DFT results

[vdW-DF2] TiN(111) with 1 ML NH on the next N sites and adsorbed O3, 1.08 intact molecules per nm² (remark: an idealized termination; at best metastable, as a reacted form is lower in r2SCAN+rVV10; a bond of the surface opens): shortest bond from adsorbate O to surface Ti = 1.99 Å